| Compound | Symmetry | Case | Functional | Remark | Result |
|---|---|---|---|---|---|
| InSb<sub>2</sub>Te<sub>4</sub> | R-3m, No. 166 | 2D sheet, 1-layer | r²SCAN | doubtful | density of states within about 0.2 eV of the Fermi level 0.492 states/eV per atom |
| NbTe<sub>2</sub> | P-6m2, No. 187 | - | r2SCAN+D3(BJ) | - | energy of formation -0.52 eV/atom |
| Ba<sub>2</sub>Au | Fd-3m, No. 227 | - | HSE06 | - | density of states within about 0.4 eV of the Fermi level 0.703 states/eV per atom |
| PtNi<sub>8</sub> | I4/mmm, No. 139 | (1 0 1) facet, d<sub>slab</sub> = 12.8 Å | EV93 | - | work function 4.08 eV |
| ordered Ba<sub>0.5</sub>Ca<sub>1.5</sub>LaN<sub>2</sub> | Pm, No. 6 | - | vdW-DF-cx | doubtful: it includes the strain energy of another functional's geometry | energy of formation -1.24 eV/atom |
| Na<sub>3</sub>BrI<sub>2</sub> | I4/mmm, No. 139 | (1 1 0) facet, d<sub>slab</sub> = 9.4 Å | PET-OMAD-S (machine-learned potential) | - | surface energy 0.11 J/m2 |
| Nb<sub>4</sub>CuGaC<sub>2</sub> | P-6m2, No. 187 | (11-20) facet, d<sub>slab</sub> = 7.8 Å | PBEsol | - | density of states within about 0.2 eV of the Fermi level 0.645 states/eV per atom |
| BaSrNiF<sub>6</sub> | P3m1, No. 156 | - | r²SCAN | - | bulk modulus 85 GPa |
| CaGaAl2 | - | (001) film, about 11 Å thick (on the ordered crystal's own axes), with Mg for the outermost Al | r²SCAN | doubtful | density of states within about 0.2 eV of the Fermi level 0.308 states/eV per atom |
| Ni<sub>3</sub>Sn<sub>2</sub>Sb | Cmcm, No. 63 | (1 1 0) facet, d<sub>slab</sub> = 5.9 Å | r²SCAN | - | mean distance to the nearest neighbour 2.517 Å; distance between the film's outermost nuclei 3.817 Å; shortest distance between two atoms 2.504 Å |
| GaSF | Pnnm, No. 58 | 2D sheet, 3-layer-thick film | HSE06+D3 | - | calculated smallest direct gap 4.875 eV |
| V2Ir3Al | P4/mmm | Ga substituting for Al, 1 in 4 | r²SCAN | - | density of states within about 0.4 eV of the Fermi level 0.740 states/eV per atom |
| KBiSeTe | R3m, No. 160 | (11-20) facet, d<sub>slab</sub> = 10.9 Å | GAM | - | electron affinity 3.22 eV |
| CuGeO<sub>3</sub> | - | Cr dopant on a Cu site in a sheet, 1 in every 6 substituted | r2SCAN+rVV10 | - | net spin moment of the cell 7 μB |
| ZrSnSe<sub>4</sub> | - | Y dopant on a Zr site in a sheet, 1 in every 4 substituted | TASK | - | work function 6.60 eV |
| MnHfAs<sub>2</sub> | P-3m1, No. 164 | neutral Mn vacancy defect, 32-atom supercell, referenced to the pure elements | MACE-MPA-0 (machine-learned potential) | - | defect formation energy 0.61 eV |
| tetragonal perovskite PbTiO<sub>3</sub> | - | Cu dopant on a Ti site, 1 in every 8 substituted | PBEsol | - | substitution energy 9.80 eV |
| V<sub>2</sub>NbTa<sub>2</sub>C<sub>5</sub> | R3m, No. 160 | neutral Nb on the Ta site (site 2 of 2), 40 atoms/cell | r²SCAN | - | density of states within about 0.4 eV of the Fermi level 0.433 states/eV per atom |
| NbGeAs | P4/nmm, No. 129 | (1 0 0) facet, d<sub>slab</sub> = 7.1 Å | r²SCAN | - | mean distance to the nearest neighbour 2.609 Å; distance between the film's outermost nuclei 5.599 Å; shortest distance between two atoms 2.574 Å |
| ScPd7As2 | I4/mmm | (100) surface, 4.0 Å film | r²SCAN | - | calculated band gap 0.00 eV |
| SrIrZnSn | R3m | Sb substituting for Sn, 1 in 8 | r2SCAN+rVV10 | - | density of states within about 0.4 eV of the Fermi level 0.399 states/eV per atom |
| Bi<sub>2</sub>Ge<sub>3</sub>O<sub>9</sub> | P6<sub>3</sub>/m, No. 176 | - | PBEsol | - | energy of formation -1.57 eV/atom |
| chalcopyrite CdGeP<sub>2</sub> | I-42d, No. 122 | Te dopant on a Cd site, 1 in every 10 substituted | HSE06 | - | lattice constant a 5.844 Å; lattice constant c 10.66 Å; mean distance from the doped site to its 4 nearest neighbours 2.773 Å; change in volume per atom 1.198 % |
| Y<sub>4</sub>ScSe<sub>7</sub> | Cm, No. 8 | S dopant on a Se site (site 5 of 7), 1 in every 21 substituted | r²SCAN | - | substitution energy -0.36 eV |
| PtPd<sub>8</sub> | I4/mmm, No. 139 | (0 0 1) facet, d<sub>slab</sub> = 5.8 Å | EAM (force field) | - | surface energy 1.70 J/m2 |
| Ti<sub>2</sub>Se<sub>3</sub> | R-3c, No. 167 | (10-11) facet, d<sub>slab</sub> = 7.8 Å | PBEsol | - | electron affinity 4.68 eV |
| SrMoO4 | P21/c | (001) surface, 10.5 Å film | LDA | - | calculated band gap 4.11 eV |
| La<sub>8</sub>Ir<sub>3</sub>RhAu<sub>3</sub> | R-3m, No. 166 | neutral Ir vacancy defect, 30 atoms/cell | PBEsol | - | density of states within about 0.4 eV of the Fermi level 0.679 states/eV per atom |
| SrRu<sub>2</sub>SiP | I4mm, No. 107 | (1 0 0) facet, d<sub>slab</sub> = 4.1 Å | HSEsol | - | work function 4.00 eV |
| NiPdTl<sub>12</sub> | I4/mmm, No. 139 | - | LDA | doubtful: it includes the strain energy of another functional's geometry | energy of mixing from PdTl6 and NiTl6 in the P4/mmm structure 0.284 meV/atom |
| ordered Mg<sub>0.5</sub>Hg<sub>0.5</sub>Se | Cm, No. 8 | (0 1 0) facet, d<sub>slab</sub> = 10.7 Å | HSE06 | - | calculated smallest direct gap 2.171 eV |
| CsK<sub>2</sub>InCl<sub>6</sub> | R3, No. 146 | - | HSE06 | - | lattice constant a 7.748 Å; lattice constant c 20.35 Å |